* bare Rh(111), surface Rh atom (bonded to 9 Rh, and to In of the adsorbate; level with the adsorbate-free surface's top heavy atom; one of 3 alike) beside reacted InCl3 (split into ClIn (on Rh) and 2 × Cl (on Rh)), coverage 1.01 per nm²: PBEsol ΔSCF on r2SCAN+rVV10 geometries (remark: its lab check passed, but had no case like this; other products may be lower) E_B(Rh 3d5/2) (E_F = 0, calibrated to one experimental line) 306.81 eV, Rh 3d5/2 core-level shift with respect to the substrate line -0.40 eV